{"formula": "all-amorphous HfO2-on-Al2O3 stack", "case": "Hf atom (bonded to 6 O at 1.99 to 2.23 Å; 4.7 Å from the defect's centre; 1.6 Å into the amorphous HfO2 from the interface) at an O vacancy with added H (charge +3; 1.2 Å into the amorphous HfO2 from the interface) in a stack", "xc": "HSE06", "remark": "one small model of the interface; includes a wider rearrangement of the stack; atoms move off their sites; the passivant doesn't stay bonded at the defect", "ground-state Hf partial charge from intrinsic atomic orbitals [e]": 1.56}
{"formula": "HfO2 on (001) silicon", "case": "Hf atom (bonded to 6 O at 2.00 to 2.21 Å; 3.8 Å from the defect's centre; 5.6 Å into the amorphous HfO2 from the interface) at an O vacancy (charge 0; 6.6 Å into the amorphous HfO2 from the interface) in a stack", "xc": "HSE06", "remark": "one small model of the interface", "ground-state Hf partial charge from intrinsic atomic orbitals [e]": 1.53}
{"formula": "all-amorphous HfO2-on-SiO2 stack", "case": "Hf atom (bonded to 6 O at 1.92 to 2.58 Å; 2.2 Å from the defect's centre; 4.7 Å into the amorphous HfO2 from the other interface) at an O vacancy (charge +2; 5.5 Å into the amorphous HfO2 from the interface) in a stack", "xc": "HSE06", "remark": "one small model of the interface", "ground-state Hf partial charge from intrinsic atomic orbitals [e]": 1.55}
{"formula": "all-amorphous HfO2-on-InGa3Zn2O8 stack", "case": "Hf atom (bonded to 6 O at 2.04 to 2.22 Å; 5.2 Å from the defect's centre; at the interface) at an O vacancy with added N (charge +4; spin moment 1 μB; at the interface) in a stack", "xc": "HSE06", "remark": "one small model of the interface; includes a wider rearrangement of the stack; atoms move off their sites", "ground-state Hf partial charge from intrinsic atomic orbitals [e]": 1.60}